Computed values

With scalar-relativistic PBE0, we obtain for an isolated pair of neutral Na and Ar atoms (lowest electronic state found, relative to the separate atoms) (remark: not checked against measurements) a pair interaction energy at an interatomic distance of 0.4 Å of 962.1 eV, a pair interaction energy at an interatomic distance of 0.45 Å of 730.7 eV, a pair interaction energy at an interatomic distance of 0.5 Å of 544.0 eV, a pair interaction energy at an interatomic distance of 0.6 Å of 306.5 eV, a pair interaction energy at an interatomic distance of 0.7 Å of 183.8 eV and a pair interaction energy at an interatomic distance of 0.8 Å of 117.7 eV.
With HSE06-D3(BJ)//r2SCAN+rVV10 with a ωB97M-V cluster correction, we obtain for the etch step (*Ge)3GeCl + NH3(g) → (*Ge)3Ge(NH2) + HCl(g) (NH3 replacing Cl) on Ge(111) with a monolayer of Cl (one on each outermost Ge atom) (periodic slab with a lateral area of 1.25 nm²) (remark: r2SCAN+rVV10 missed its lab check on barriers; other bonds change too) an activation energy from the adsorbed state of 0.85 eV, a TS energy relative to isolated reactants of 0.73 eV, an activation energy E$_a$ of the reverse reaction from an intermediate of 0.47 eV and a maximum energy increase from any state to any later state along the reaction path, counting desorption of 0.85 eV.
Calculations on the reaction Ru(C2H5)Cp(CO)2* + O* → Ru(cyclo[CCHCHCHCH])(C2H5)(CO)2* + OH* on Ru(0001) precovered with 5.0 O per nm² (1.59 nm² cell) with harmonic transition-state theory on rev-vdW-DF2 (remark: this method missed its lab check on clean surfaces' barriers; may be too fast, as any rise to the separated fragments isn't counted) yield a log10 of the forward rate coefficient in s⁻¹ per surface site at 200 °C, for unit coverages of the reactants of 4.6, a log10 of the forward rate coefficient in s⁻¹ per surface site at 300 °C, for unit coverages of the reactants of 6.0 and a log10 of the forward rate coefficient in s⁻¹ per surface site at 400 °C, for unit coverages of the reactants of 7.0.
Calculations on gaseous MnCp2 (name: bis(cyclopentadienyl)manganese) with r2SCAN-D4//ωB97X-D3(BJ) (remark: a ground state's spin is unsure) yield a vertical ionization potential of 5.80 eV and an adiabatic ionization energy of 5.81 eV.
With LDA on r2SCAN+rVV10 geometries, we obtain for La in place of Hf at the head-to-tail 90° domain wall on (011) in polar orthorhombic (Pca21) Hf0.5Zr0.5O2 (a twin that exchanges b and c, by the operation (a,c,b), cations ordered in planes that alternate along a, charge -1, defect at (0, 0, 0) of the non-polar parent's cell, one defect per 75 Å² of wall, wall moving with oxygen staying in its cation tetrahedron) (remark: not checked against measurements; the periodic cell distorts the wall's potential step; the wall slides freely from some places; uncorrected for its images' field, which can attract the wall) a largest overall uphill energy for the domain wall to get past the defect, easier of the two directions of 0.302 eV and a largest overall uphill energy for the domain wall to get past the defect, harder of the two directions of 0.500 eV.
With PBE0-D3(BJ)//ωB97X-D3(BJ), we obtain for electron-impact polar dissociation of Ru(N$_2$) gas to Ru⁻ + N$_2$⁺ (remark: not checked against measurements; an atom's spin-orbit lowering may be too small) a thermochemical threshold at 0 K of 15.65 eV.
With r2SCAN on HSE06 geometries, we obtain for a N–Zn defect pair ($\mathrm{N_{O}}$–$\mathrm{Zn_{i}}$) in wurtzite ZnO in P6$_3$mc, #186 (charge +2, spin 1/2, about C1 symmetry, nucleus: Zn with 3 O at 1.88 to 2.04 Å, 1 N at 2.04 Å and 1 Zn at 2.51 Å, 2.04 Å from the atom with the most spin) a ⁶⁷Zn electric quadrupole coupling e²qQ/h of -26.2 MHz and a local spin population from Voronoi analysis of 0.013 electrons.
Calculations on tBuCOOH adsorbed on β-Si3N4(0001) with 6.0 F and 6.0 NH per nm² (associative (non-dissociative) adsorption at 0.67 nm⁻²) with r2SCAN+rVV10 yield a Bader charge on the adsorbate (net, positive for electron loss) of 0.03 e and a vacuum-level change caused by the adsorbate of -0.42 eV.
With r2SCAN+rVV10, we obtain for polar orthorhombic (Pca21) HfO2 with Al on 12.5% of the cation sites, Ti on 6.25% of the cation sites and compensating vacancies on 3.12% of the O sites (stress-free, one quasi-random Hf26Al4Ti2O62 cell, single domain, axis 1 the long one and 3 along the polarization as counted from fluorite) (remark: not checked against measurements; the polar phase is strongly distorted) an elastic modulus C44 of 70 GPa, an elastic modulus C55 of 37 GPa and an elastic modulus C66 of 86 GPa.
With r2SCAN meta-GGA, we obtain for an H atom (neighbours Ga at 1.73 Å (which has 3 O), Ga at 1.75 Å (3 O); nearest O at 2.62 and 2.65 Å) at an O vacancy holding one H (charge +1; as H on metal; the missing O was bonded to 2 Ga and 1 Zn; nearest metals Ga at 1.7 Å, Ga at 1.9 Å, Zn at 2.3 Å, Ga at 3.6 Å and In at 3.8 Å) in amorphous InGaZnO4 of low density (4.75 g/cm³) (remark: such values missed their lab check, which had only other elements; a learned potential made the glass) a nuclear quadrupole coupling constant C_Q of ²H of 0.055 MHz and a η$_Q$ of 0.53.
With r2SCAN+rVV10, we obtain for the noncentrosymmetric orthorhombic Pca2₁ polymorph of HfO$_2$ ((011) film, biaxial strain ε = +3%, uniform switching, tetragonal pathway) (remark: the tetragonal structure is distorted) a mean anion displacement relative to the cations of 0.496 Å and an effective anion charge averaged over the switching path of -1.89 e.
Calculations on a Cl atom (bonded to Si, and to Ni of the surface) of intact adsorbed SiH3Cl on clean NiSi(010) (Pnma setting, b the shortest axis) (surface coverage 0.89 nm⁻²) with PBEsol ΔSCF on r2SCAN+rVV10 geometries (remark: its lab check passed, but had no case like this; the thin slab distorts; the surface is metastable, as it has a lower form; partly dissociated, with a bond stretched by over 18%; at best metastable, as a reacted form is lower) yield a Cl 2p3/2 core-electron binding energy (CEBE) from E$_F$ on a scale anchored to one measured line of 198.19 eV.
Calculations on gaseous AlOI⁺ (doublet, cation of: iodooxoaluminium) with ωB97X-D3(BJ) yield a harmonic vibrational frequency of mode 1 of 4 (ascending order) of 136 1/cm, a harmonic vibrational frequency of mode 2 of 4 (ascending order) of 146 1/cm, a harmonic vibrational frequency of mode 3 of 4 (ascending order) of 365 1/cm and a harmonic vibrational frequency of mode 4 of 4 (ascending order) of 916 1/cm.
With r2SCAN+rVV10, we obtain for the reaction C=C + HF → C(F)-CH of one molecule with one C=C bond in hydrogenated a-C containing 36 atom % H (C$_{96}$H$_{54}$ supercell) (at one 1.37 Å bond picked for a low product, with the attacked C bonded to 1 H and 2 C, and the double bond's other C to 3 C at angles of 108° and 127° to the bond, in the product) (remark: the glass is a bond-switching model) a distance from the attacked C to the double bond's other C of 1.62 Å, a distance of the molecule's fluorine atom from the attacked carbon atom of 1.43 Å, a d(F_molecule–H_transferred) of 3.16 Å and a distance from the double bond's other C to the transferred H of 1.06 Å.
With r2SCAN + Landauer transport, we obtain for the bcc W(110) / about 10 Å of melt-quenched W2N / bcc W(110) junction (the lowest in energy of 3 small samples, listed from the bottom up, close-packed rows parallel) (remark: this method missed its lab check on sharp joins of pure metals; a learned potential made the glass; the film has reacted with the leads) a RA product of 4.05 fΩ m², an average reflection probability R of 76.4 % and an area-normalized Landauer conductance of 0.1888 ×10¹⁵ S/m².
With r2SCAN-D4/SMD//B3LYP-D4, we obtain for the aqueous reaction C2H10O3Si3 (SMILES C[Si]1(C)O[SiH2]O[SiH2]O1) + HF → SiF(CH3)2(OSiH2OSiH2OH) (in pure water, 1 M undissociated molecules, continuum solvation only) (remark: checked against only a few measurements; the continuum hydrates HF too weakly) a reaction Gibbs energy Δ$_r$G at 25 °C of -28.9 kJ mol⁻¹.
With a collision-limit estimate on CCSD(T)//PBE0-D3(BJ), we obtain for the gas-phase reaction Si3H8 → SiH(SiH3)2 + H (remark: not checked against measurements) an upper bound on log10(k∞/s⁻¹) at 200 °C of -22.8, an upper bound on log10(k∞/s⁻¹) at 300 °C of -15.8 and an upper bound on log10(k∞/s⁻¹) at 400 °C of -10.9.
Calculations on the etch step (*O)SiF3 + H2O(g) → *OH + SiF3(OH)(g) (H2O breaking the last Si-O back bond; once the site has reacted with 2 HF) on α-cristobalite SiO2(101) with 4.9 F per nm² (1.63 nm² cell) with transition-state theory on HSE06-D3(BJ)//r2SCAN+rVV10 with a ωB97M-V cluster correction (remark: r2SCAN+rVV10 missed its lab check on barriers) yield a log₁₀ of the barrier-crossing rate (s⁻¹ per free site) from the gas phase at 25 °C and 1 Torr of -12.9, a log₁₀ of the barrier-crossing rate (s⁻¹ per free site) from the gas phase at 250 °C and 1 Torr of -6.6, a log₁₀ of the barrier-crossing rate (s⁻¹ per free site) from the gas phase at 600 °C and 1 Torr of -3.1, a common logarithm of the rate coefficient in s⁻¹ for crossing the barrier from the adsorbed state at 25 °C of -10.1, a common logarithm of the rate coefficient in s⁻¹ for crossing the barrier from the adsorbed state at 250 °C of -0.6 and a common logarithm of the rate coefficient in s⁻¹ for crossing the barrier from the adsorbed state at 600 °C of 4.4.
Calculations on tetraisopropoxohafnium adsorbed on a full inhibitor layer of butanethiol (bound by BuSH → C4H9* + S* + ½ H2; 2.7 per nm²) on bare W(110) (1.48 nm² cell, gas at 10 Pa) with transition-state theory on r2SCAN+rVV10 (remark: not checked against measurements; with estimated vibrations) yield a log10 θ$_{mol}$,eq (fractional, non-reactive) at 250 °C of -7.3.
With HSE06 on r2SCAN geometries, we obtain for an In atom (bonded to 5 O at 2.03 to 2.18 Å) in non-crystalline In-Zn oxide of metal composition In:Zn = 5:1 (non-defective cell, melt-quench realization 1) (remark: such values missed their lab check, which had only other elements; a learned potential made the glass) an indium-115 quadrupolar coupling C_Q of -248 MHz.
Calculations on interstitial Na in amorphous LaAlO$_3$ (net charge +1, mean of the cells) with DD-PBE0 on r2SCAN geometries (remark: not checked against measurements; a learned potential made the glass) yield an activation barrier for moving 10 Å from the ground-state site of 1.90 eV.
With PBEsol + Boltzmann transport with a constant mean free path, we obtain for tetragonal LaAu$_2$Si$_2$ in I4/mmm, #139 (r2SCAN-optimized geometry) (remark: the same calculation in r2SCAN missed its lab check) an apparent carrier density 1/(e·abs(⟨R$_H$⟩)) at 295 K of 1.89 ×10²² cm⁻³ and a μ$_H$/λ at 295 K (mean free path λ in nm) of 1.93 cm²/Vs.
With transition-state theory on r2SCAN+rVV10, we obtain for the reaction Mo(NtBu)2(NMe2)2 → Mo(NtBu)2(NMe2)* + NMe2* (Mo(NtBu)2(NMe2)2 = bis(tert-butylimido)bis(dimethylamido)molybdenum) at a full inhibitor layer of trimethoxy(propyl)silane (bound by Si(nPr)(OMe)3 → SiC5H13O2* + CH2O* + ½ H2; 2.0 per nm²) on clean Mo(110) surface (1.54 nm² surface unit cell, gas-phase pressure of 10 Pa) (remark: not checked against measurements; a product has no bond to the surface, and might desorb; the inhibitors move aside, over an unknown barrier; with estimated vibrations) a log10(k_−1/s⁻¹) for the reverse step at 250 °C of 0.9.
With harmonic transition-state theory on RPBE//rev-vdW-DF2, we obtain for dissociation of adsorbed SiH$_2$OC(CF$_3$)(CHC(CF$_3$)(O)) into adsorbed SiHOC(CF$_3$)(CHC(CF$_3$)(O)) and an adsorbed H atom on the (111) surface of Cu a lg(k$_{fwd}$/s⁻¹) at 200 °C of 1.2, a lg(k$_{fwd}$/s⁻¹) at 300 °C of 3.1, a lg(k$_{fwd}$/s⁻¹) at 400 °C of 4.5 and a log₁₀(k_−1/s⁻¹), reverse step, per site with θ = 1 for each reacting adsorbate, T = 300 °C of 11.6.